Computed values

Th<sub>3</sub>YN<sub>4</sub> in No. 221
functional: LDA
mean density of states in a window of roughly ±0.4 eV centred on E<sub>F</sub>: 0.367 states/eV per atom

Ru2ZnSi in P4/mmm, (110) surface, 4.1 Å film
functional: PBEsol
vacuum work function: 4.8 eV

Ga<sub>2</sub>InSb<sub>3</sub>Te<sub>9</sub>, sheet
functional: LDA
formation energy: -0.1 eV per atom

Ca<sub>2</sub>K<sub>3</sub>SbO<sub>6</sub> in No. 70, neutral point defect Va<sub>K</sub> (site 2 of 2), 24-atom supercell, elemental reference states
functional: PBEsol
formation enthalpy: 3.1 eV